DFT results

Compound, Space group, System, Theory, Remark, Result
Si–O bond cleavage in Si(OSiH3)(OH)2-OH (SiO2 cluster model) by two HF molecules in aqueous solution, -, "extra explicit H2O: 3, etchant: 1 mol/L, preassociated, mechanism: associative", ωB97M-V/C-PCM//B3LYP-D4, this method missed its lab check; the change with temperature is unreliable, "log10 of the Eyring rate per bond in s⁻¹ (80 °C, 1 mol/L of preassociated etchant) 1.3"
cobalt disilicide, "Fm-3m, No. 225", "B trapped at a vacancy of Co, B coordinated by 8 Si", r²SCAN+rVV10 on rescaled r²SCAN geometries, "not checked against measurements; the lowest interstitial has a host atom off its site, which may take a high barrier to reach; in the undisturbed crystal it would dissolve less, bind to vacancies much more strongly and perhaps move faster", "binding energy of interstitial B to the vacancy (positive if they attract, without zero-point energy) 1.43 eV; binding energy of interstitial B to the vacancy (positive if they attract, with zero-point energy from r2SCAN) 1.44 eV"